DFT results

Calculations on a (001)-oriented surface of Fe2CoNi [No. 63] (4.0-Å-thick slab) with r2SCAN meta-GGA yield a net magnetization of 2.12 μ_B/atom.
Calculations on substitutional scandium on the tantalum site in 1T-tantalum(IV) sulfide (11.1% Sc doping) with r2SCAN+D3(BJ) yield a lattice constant a of 3.403 angstrom, a unit cell dimension c of 5.898 angstrom, a mean dopant-site bond length (CN = 6) of 2.526 angstrom and a ΔV_atom/V_atom of 2.055 %.
Calculations on substitutional carbon on the nitrogen site (next to 3 Sn and 1 Zn) in zinc tin nitride [No. 160] (1-in-14 replacement) with r2SCAN meta-GGA yield a lattice constant a of 3.386 angstrom, a unit cell dimension c of 16.53 angstrom, a mean dopant-site bond length (CN = 4) of 2.091 angstrom and a ΔV_atom/V_atom of 0.304 %.
With DFT (PBEsol), we obtain for a (11-20)-oriented surface of MnZnTe2 [No. 160] (8.7-Å-thick slab) (remark: not the ground state) an EA of 4.53 eV.
With SevenNet-0 (machine-learned potential), we obtain for AuAlTe2 [R3m] a modulus of rigidity (Hill average) of 8.29 GPa, a Hill-averaged Young's modulus of 23.43 GPa, a C11 of 54.55 GPa, a C12 of 38.27 GPa, a C13 of 38.49 GPa and a C33 of 64.12 GPa.
With WC, we obtain for a (11-20)-oriented surface of barium zirconium trisulfide [No. 156] (8.9-Å-thick slab) an EA of 2.76 eV.
With DFT (PBEsol), we obtain for substitutional bismuth on the lead site (8-fold site) in α-lead(II) orthovanadate (1-in-6 replacement) a lattice constant a of 9.304 angstrom, a unit-cell edge length b of 6.206 angstrom, a unit cell dimension c of 7.393 angstrom, a mean dopant-site bond length (CN = 8) of 2.553 angstrom and a ΔV_atom/V_atom of -1.422 %.
With DFT (PBEsol), we obtain for a (100)-oriented surface of NbMoSi4 [No. 65] (4.6-Å-thick slab) a theoretical band gap Eg of 0.00 eV.
With rev-vdW-DF2, we obtain for HfZrSe2Te2 [No. 8] an atomic volume of 28.2 A^3/atom.
Calculations on substitutional antimony on the selenium site (site 1 of 2) in Ge4SSe2Te [No. 6] (1-in-8 replacement) with rVV10 yield a ΔE_sub of 1.48 eV.
With DFT-LDA, we obtain for a neutral Zn vacancy in zinc blende ZnS [F-43m] (32-atom cell) a mean radial shift ⟨Δr⟩ of the defect's first neighbours (negative if inward) of -0.116 angstrom and a maximum host-atom displacement Δr_max of 0.116 angstrom.
With DFT (PBEsol), we obtain for a (010)-oriented surface of ordered RuP0.5As0.5 [No. 26] (6.5-Å-thick slab) a work function φ of 4.00 eV.